1. amorphous SiOCN containing 11 atomic percent hydrogen (modeled as Si$_{40}$O$_{40}$N$_{18}$C$_{10}$H$_{14}$), reaction Si-N + HBr → Si-Br + H-N of one molecule with one Si-N bond, one typical 1.73 Å Si–N bond, bonded neighbours: 3 O and 1 N for the target Si, 3 Si for the outgoing N, whose back-bonds lie at 115° and 122° to the bond: transition-state theory on r²SCAN+rVV10 (remark: not checked against measurements; the glass is a bond-switching model; the highest of 2 saddles; no tunnelling or back reaction) log10(A/s⁻¹) at 25 °C (ZPE term included in A) 12.3, log10 of the rate constant in s⁻¹ from the pre-reaction complex at 400 °C -5.3, decadic logarithm of the rate in s⁻¹, normalised per bond, with the dissolved molecules in equilibrium with 1 bar of gas at 400 °C -9.3, log10(A/s⁻¹) at 400 °C (ZPE term included in A) 12.2, log10 of the rate constant in s⁻¹ from the pre-reaction complex at 900 °C 2.1, decadic logarithm of the rate in s⁻¹, normalised per bond, with the dissolved molecules in equilibrium with 1 bar of gas at 900 °C -3.0
2. α-cristobalite SiO$_{2}$(101) slab bearing 4.9 single silanols (≡Si-OH) per square nanometer of surface, those unreacted O-H bonds that were held in place (4 per cell) around the step O-H* + SiMe3(OEt) → O-SiMe2(OEt)* + CH4, 1.6 nm² supercell: finite-field PBEsol (remark: not checked against measurements; the product may have lower forms; each bond is taken as a local mode) sum of the infrared intensities of their stretching vibrations after the step, for light polarized along the surface normal 24 km/mol
3. first intermediate in the aqueous cleavage of the Si-N bond of Si(OH)-NH at a corner of the cage Si4(NH)6, whose other corners bear H (a cluster model of silicon nitride) by H3PO4, 3 further explicit waters, etchant at 1 mol/L, associative path; at this point: adduct: B3LYP-D4/C-PCM r(Si–N_leaving) 2.160 Å
4. reaction Ti(CH3)(Cp)* → Ti(Cp)* + CH3* on Si/Ti-terminated Ti5Si3(0001): r²SCAN+rVV10//rev-vdW-DF2 (remark: the same calculation in rev-vdW-DF2 missed its lab check; run without spin, with rev-vdW-DF2's change with spin added; the program warned about an electronic state) forward activation barrier from the adsorbed reactant 0.68 eV